Calculated properties

amorphous In-Ga oxide (In:Ga = 2:1), O atom (bonded to 3 In; 2.71 Å from the defect) at an O vacancy (charge +2; the missing O was bonded to 3 In; nearest metals In at 2.2 Å, In at 2.3 Å, In at 2.5 Å, In at 3.4 Å and In at 3.4 Å) by r2SCAN meta-GGA (remark: such values missed their lab check; a learned potential made the glass) → ¹⁷O quadrupole coupling constant (C_Q) 6.65 MHz, quadrupole asymmetry parameter η 0.30
amorphous multicomponent oxide with In, Ga and Zn cations in a mole ratio of 5:1:6, O atom (bonded to 1 In and 3 Zn at 1.89 to 2.29 Å), pristine structure from quench run 5 by LAK on r²SCAN geometries (remark: such values missed their lab check; a learned potential made the glass) → ¹⁷O quadrupole coupling constant (C_Q) 2.38 MHz
amorphous gallium zinc oxide with an atomic Ga:Zn ratio of 1:2, O atom (bonded to 1 Ga and 3 Zn; 3.67 Å from the defect) at interstitial H (charge -1; as a hydroxyl; nearest metals Zn at 2.4 Å, Zn at 2.5 Å, Zn at 2.6 Å, Zn at 2.6 Å and Ga at 3.2 Å) by r2SCAN meta-GGA (remark: such values missed their lab check; a learned potential made the glass; metals trap two of the electrons, and in HSE06 such forms are almost never as stable as charge +1; includes a lasting rearrangement of the glass) → ¹⁷O quadrupole coupling constant (C_Q) 2.36 MHz, quadrupole asymmetry parameter η 0.80
amorphous indium gallium oxide with an atomic In:Ga ratio of 1:5, O atom (bonded to 1 In and 2 Ga; to 3 Ga without the defect; 3.05 Å from the defect) at an O vacancy (charge +2; the missing O was bonded to 1 In and 2 Ga; nearest metals Ga at 2.1 Å, Ga at 2.4 Å, In at 2.5 Å, Ga at 3.6 Å and Ga at 3.6 Å) by LAK on r²SCAN geometries (remark: such values missed their lab check; a learned potential made the glass; includes a lasting rearrangement of the glass; the sign means little, as η is near 1) → ¹⁷O quadrupole coupling constant (C_Q) -5.11 MHz
amorphous In-Zn oxide (In:Zn = 1:2), O atom (bonded to 1 In and 3 Zn; 3.94 Å from the defect) at interstitial H (charge -1; as H on metal; nearest metals In at 1.8 Å, Zn at 1.9 Å, Zn at 2.1 Å, In at 2.9 Å and In at 2.9 Å) by r2SCAN meta-GGA (remark: such values missed their lab check; a learned potential made the glass; usually not the lowest form at this charge) → ¹⁷O quadrupole coupling constant (C_Q) 1.78 MHz, quadrupole asymmetry parameter η 0.77
amorphous indium zinc oxide with an atomic In:Zn ratio of 2:1, O atom (bonded to 2 In and 1 Zn; 2.86 Å from the defect) at an O vacancy (charge 0; the missing O was bonded to 3 In and 1 Zn; nearest metals In at 1.6 Å, Zn at 1.8 Å, In at 2.0 Å, In at 2.9 Å and In at 3.7 Å) by HSE06 on r²SCAN geometries (remark: such values missed their lab check; a learned potential made the glass; includes a lasting rearrangement of the glass) → ¹⁷O quadrupole coupling constant (C_Q) 4.04 MHz
amorphous gallium zinc oxide with an atomic Ga:Zn ratio of 1:1, O atom (bonded to 1 Ga and 2 Zn; 3.14 Å from the defect) at an O vacancy (charge 0; the missing O was bonded to 1 Ga and 3 Zn; nearest metals Zn at 1.6 Å, Zn at 1.6 Å, Zn at 1.9 Å, Ga at 2.2 Å and Ga at 3.2 Å) by r2SCAN meta-GGA (remark: such values missed their lab check; a learned potential made the glass) → ¹⁷O quadrupole coupling constant (C_Q) 5.19 MHz, quadrupole asymmetry parameter η 0.69
amorphous indium zinc oxide with an atomic In:Zn ratio of 1:3, O atom (bonded to 2 In and 2 Zn; 3.06 Å from the defect) at an O vacancy (charge +2; the missing O was bonded to 4 Zn; nearest metals Zn at 1.9 Å, Zn at 2.1 Å, Zn at 2.4 Å, Zn at 2.9 Å and Zn at 2.9 Å) by r2SCAN meta-GGA (remark: such values missed their lab check; a learned potential made the glass) → ¹⁷O quadrupole coupling constant (C_Q) -1.21 MHz, quadrupole asymmetry parameter η 0.67